r2SCAN run on monoclinic dicalcium ruthenate (P2₁/c), Sc at infinite dilution (remark: it replaces Ru) finished: solution energy at the solubility limit = 0.31 eV, change in volume on solute incorporation = 5.5 Å³ per solute atom